compound & system & method & remark & surface excess stress per side of the slab, parallel to the 7.17 Å cell axis (negative if compressive) [N/m] & excess in-plane normal force per unit width per face perpendicular to the 7.17 Å cell edge (positive in tension) [N/m] & magnitude of the excess stress σ_xy per face (x along the 7.17 Å cell edge) [N/m] \\
\hline
isolated slab with 5 metal-atom layers built from bulk ferroelectric Pca21 ZrO2 in the (111) orientation & top and bottom surfaces each with 4 adsorbed HF per 46 Å² cell, polar direction c & r2SCAN+rVV10 & not checked against measurements; includes the effect of the field from its faces' net charge & -1.34 & 0.26 & 0.24 \\